Calculated properties

Ni₂ZnP₂ (C2/m) by r²SCAN => electric field gradient (EFG) Vzz at nickel nuclei -0.96 ×10²¹ V/m², EFG asymmetry parameter η at the Ni site 0.52, magnitude of the Ni quadrupole coupling constant 3.74 MHz, maximum nickel nuclear quadrupole resonance (NQR) frequency 1.95 MHz, electric field gradient (EFG) Vzz at zinc nuclei -8.12 ×10²¹ V/m², EFG asymmetry parameter η at the Zn site 0.26
RbSrZnBr5 (C2/c) by r2SCAN+rVV10 => electric field gradient (EFG) Vzz at rubidium nuclei 4.03 ×10²¹ V/m², EFG asymmetry parameter η at the Rb site 0.64, magnitude of the Rb quadrupole coupling constant 13.0 MHz, maximum rubidium nuclear quadrupole resonance (NQR) frequency 6.93 MHz, electric field gradient (EFG) Vzz at strontium nuclei -6.27 ×10²¹ V/m², EFG asymmetry parameter η at the Sr site 0.22
YZr2Ir2In3 (Amm2) by r²SCAN => electric field gradient (EFG) Vzz at yttrium nuclei 8.46 ×10²¹ V/m², EFG asymmetry parameter η at the Y site 0.56, electric field gradient (EFG) Vzz at zirconium nuclei 11.3 ×10²¹ V/m², EFG asymmetry parameter η at the Zr site 0.17, magnitude of the Zr quadrupole coupling constant 48.0 MHz, maximum zirconium nuclear quadrupole resonance (NQR) frequency 14.3 MHz
MnZr6I12 (R-3) by r2SCAN+rVV10 => electric field gradient (EFG) Vzz at manganese nuclei 0.11 ×10²¹ V/m², EFG asymmetry parameter η at the Mn site 0.00, magnitude of the Mn quadrupole coupling constant 0.911 MHz, maximum manganese nuclear quadrupole resonance (NQR) frequency 0.273 MHz, electric field gradient (EFG) Vzz at zirconium nuclei 2.69 ×10²¹ V/m², EFG asymmetry parameter η at the Zr site 0.45